Computed values

Crystal & Space group & System & Functional & Remark & Result \\
\hline
CGSe & P3m1 & mobile holes (h⁺) & r2SCAN + SOC & The undoped crystal's own electrons and holes change the coefficient by 10 μV/K or more up to 10²⁰ per cm³ at 300 K, up to 10²¹ at 600 K and up to 10²¹ at 900 K, and the second set's often at heavier doping and lower temperature too. Those values, of which some even have their sign reversed, hang on the overlap, and on giving electrons and holes the same relaxation time. r2SCAN can close a real gap. HSE06 gives these bands no gap & Seebeck coefficient (1e+18 cm⁻³ doping, 900 K) -29 μV K⁻¹; Seebeck coefficient (1e+19 cm⁻³ doping, 900 K) -28 μV K⁻¹; Seebeck coefficient (1e+20 cm⁻³ doping, 900 K) -17 μV K⁻¹; Seebeck coefficient (1e+21 cm⁻³ doping, 900 K) 61 μV K⁻¹ \\
Ba2In2O5 & Ima2 & holes & HSE06 + SOC & - & Seebeck coefficient (1e+18 cm⁻³ doping, 900 K) 614 μV K⁻¹; Seebeck coefficient (1e+19 cm⁻³ doping, 900 K) 416 μV K⁻¹; Seebeck coefficient (1e+20 cm⁻³ doping, 900 K) 218 μV K⁻¹; Seebeck coefficient (1e+21 cm⁻³ doping, 900 K) 48 μV K⁻¹ \\
ruthenium diboride & Pmmn & mobile holes (h⁺) & HSE06 + SOC & - & Seebeck coefficient (1e+18 cm⁻³ doping, 900 K) 2 μV K⁻¹; Seebeck coefficient (1e+19 cm⁻³ doping, 900 K) 2 μV K⁻¹; Seebeck coefficient (1e+20 cm⁻³ doping, 900 K) 2 μV K⁻¹; Seebeck coefficient (1e+21 cm⁻³ doping, 900 K) 2 μV K⁻¹ \\
Pt2NiGe & Fmmm & holes & r2SCAN + SOC & The undoped crystal's own electrons and holes change the coefficient by 10 μV/K or more up to 10²¹ per cm³ at 300 K, up to 10²¹ at 600 K and up to 10²¹ at 900 K, and the second set's often at heavier doping and lower temperature too. Those values, of which some even have their sign reversed, hang on the overlap, and on giving electrons and holes the same relaxation time. HSE06 gives these bands no gap & Seebeck coefficient (1e+18 cm⁻³ doping, 900 K) -9 μV K⁻¹; Seebeck coefficient (1e+19 cm⁻³ doping, 900 K) -9 μV K⁻¹; Seebeck coefficient (1e+20 cm⁻³ doping, 900 K) -6 μV K⁻¹; Seebeck coefficient (1e+21 cm⁻³ doping, 900 K) 20 μV K⁻¹ \\
ordered Ba0.5Sr0.5AgSF & P4mm & electrons in the conduction band & HSE06 + SOC & - & Seebeck coefficient (1e+18 cm⁻³ doping, 900 K) -520 μV K⁻¹; Seebeck coefficient (1e+19 cm⁻³ doping, 900 K) -324 μV K⁻¹; Seebeck coefficient (1e+20 cm⁻³ doping, 900 K) -146 μV K⁻¹ \\
K2LiAlP2 & Ibam & mobile holes (h⁺) & HSE06 + SOC & - & Seebeck coefficient (1e+18 cm⁻³ doping, 900 K) 730 μV K⁻¹; Seebeck coefficient (1e+19 cm⁻³ doping, 900 K) 532 μV K⁻¹; Seebeck coefficient (1e+20 cm⁻³ doping, 900 K) 334 μV K⁻¹; Seebeck coefficient (1e+21 cm⁻³ doping, 900 K) 151 μV K⁻¹ \\
ordered Ga0.75Al0.25N & Cm & electrons in the conduction band & r2SCAN + SOC & - & Seebeck coefficient (1e+18 cm⁻³ doping, 900 K) -446 μV K⁻¹; Seebeck coefficient (1e+19 cm⁻³ doping, 900 K) -253 μV K⁻¹; Seebeck coefficient (1e+20 cm⁻³ doping, 900 K) -95 μV K⁻¹ \\
orthorhombic Ag2SO4 & Fddd & electrons & HSE06 + SOC & - & Seebeck coefficient (1e+18 cm⁻³ doping, 900 K) -543 μV K⁻¹; Seebeck coefficient (1e+19 cm⁻³ doping, 900 K) -346 μV K⁻¹; Seebeck coefficient (1e+20 cm⁻³ doping, 900 K) -163 μV K⁻¹ \\